| Formula | Case | Functional | Remark | Rh-C distance in the transition state (breaking bond) [Å] | Magnitude of the transition state's imaginary frequency (rigid slab) [cm-1] | Net Bader charge on the adsorbate in the transition state [e] | Zero-point correction to the forward barrier [eV] |
|---|---|---|---|---|---|---|---|
| reaction Rh(MeCp)(chd)* → Rh(MeCp)* + chd* on Rh(211) precovered with 7.9 O per nm² | 1.78 nm² cell, chd: 1,3-cyclohexadiene | rev-vdW-DF2 | the barrier may be too high, as the path starts above the reactants' lowest state; the surface itself rearranges; the layer rearranges into a higher form than its reference, and a lower one may exist | 2.52 | 21 | 0.19 | -0.02 |